[hybrid DFT (HSE06)] Al4Ga2PAs2Sb3 (Pm): calculated energy gap = 1.19 eV
[revPBE] tetragonal YOCl: calculated energy gap = 5.22 eV